- gallium nitride, pair made of a fluorine atom occupying a nitrogen lattice site and a gallium-site vacancy (F(N)–V(Ga)), charge 0, spin 1/2, about C1 symmetry, nucleus: Ga with 4 N at 1.93 to 1.95 Å, 1.93 Å from the atom with the most spin: DD-PBE0 on HSE06 geometries nuclear quadrupole coupling constant (NQCC) of gallium-69 8.14 MHz, ∫(ρ↑ − ρ↓) dV over the atom's Voronoi cell -0.001 electrons